[SOGGA] CuMoPt₂ in P4/mmm, #123: density of states within about 0.2 eV of the Fermi level = 0.553 states/eV per atom, mean Fermi velocity = 5.223 10⁵ m/s
[DFT (PBEsol)] AsBiPd in P2₁3, #198: bulk modulus = 103 GPa
[r2SCAN meta-GGA] gray tin (Sn), ruthenium on a lattice site, substitution level 1/32: lattice constant a = 6.523 Å, mean distance from the doped site to its 4 nearest neighbours = 2.576 Å, change in volume per atom = -1.982 %
[BLYP] FeCoPd2As2 in P-4m2: density of states within about 0.4 eV of the Fermi level = 0.775 states/eV per atom, spin polarisation near the Fermi level = -47.25 %, largest spin moment on one atom = 1.336 μB
[r2SCAN meta-GGA] YBiO4 in C2/c, (010) surface, 11.0 Å film: surface energy = 1.4 J/m²
[AM05] BaCuBiSe3 in P21/m, (010) surface, 10.4 Å film: theoretical band gap = 0.8 eV
[DFT (PBEsol)] SeZr in Cmcm, #63: density of states within about 0.4 eV of the Fermi level = 0.377 states/eV per atom, shear modulus (Hill average) = 80.57 GPa, Young's modulus (Hill average) = 200.5 GPa, Poisson's ratio (Hill average) = 0.244, longitudinal speed of sound in a polycrystal = 5.698 km/s, transverse speed of sound in a polycrystal = 3.315 km/s
[r2SCAN meta-GGA] SrCa2Au in Pnma, (010) surface, 5.0 Å film: surface energy = 0.5 J/m²
[DFT (PBEsol)] ZrMo2Ga4 in I4/mmm: elastic Debye temperature = 402.3 K
[DFT-LDA] LaNiSi2 in R-3m, (11-20) surface, 7.8 Å film (remark: doubtful: it includes the strain energy of another functional's geometry): surface energy = 1.5 J/m²
[HSE06 hybrid DFT] Ta2ReMn in Pmma: energy of formation = -0.1 eV per atom
[r2SCAN meta-GGA] CuHfZn in P31m, #157, magnesium atom occupying a zinc lattice site, substitution level 1/9: substitution energy = 0.8 eV
[DFT (PBEsol)] MgZr4Zn in P4/mmm: volume = 21 Å³ per atom
[HSE06 hybrid DFT] Ga₃Sr₂Zn₆, thin (101̄0)-oriented layer, ~13 Å thick, indexed on the ordered crystal's axes, outermost Ga replaced by Tl (remark: doubtful): work function = 3.4 eV
[r²SCAN+SOC] NbRu₆Ti₅(001) in Immm, #71, film thickness 6.5 Å: density of states within about 0.2 eV of the Fermi level = 0.707 states/eV per atom
[DFT (PBEsol)] IrPTi in Pnma, #62, neutral oxygen interstitial, 24 atoms per supercell: density of states within about 0.4 eV of the Fermi level = 0.389 states/eV per atom
[DFT (PBEsol)] Sc₃Si₂ in P4/mbm, #127, aluminum atom occupying a silicon lattice site, substitution level 1/12: substitution energy = 1.2 eV
[DFT-LDA] Pt₅S₂Se₆Te₂ in Cm, #8, neutral tellurium vacancy (site 1 of 2), 30 atoms per supercell: density of states within about 0.4 eV of the Fermi level = 0.340 states/eV per atom
[DFT-LDA] Al₇Ni₅Rh₂ in P2/m, #10, neutral rhodium antisite on the aluminum site (site 4 of 4), 28 atoms per supercell: density of states within about 0.4 eV of the Fermi level = 0.515 states/eV per atom
[SOGGA] AsOYZn(112̄0) in R3̄m, #166, film thickness 7.8 Å (remark: doubtful: it includes the strain energy of another functional's geometry): surface energy = 0.9 J/m²
[r2SCAN meta-GGA] Pb₇S₄Se₃ in Cm, #8: theoretical widest gap near the Fermi level = 0.656 eV, theoretical gap between filled and empty levels = 0.656 eV
[HSE06 hybrid DFT] As₃Cd₂PPbSn in P1, #1: energy of formation = -0.1 eV per atom
[DFT (PBEsol)] Cd₂HgO₃(010) in Imm2, #44, film thickness 5.4 Å: electron affinity = 5.2 eV
[HSE06 hybrid DFT] ZrNi6Ge6 in P-31m, neutral Ge vacancy (site 2 of 3), 39-atom cell, from the pure elements (remark: doubtful: it includes the strain energy of another functional's geometry): defect formation energy = 1.9 eV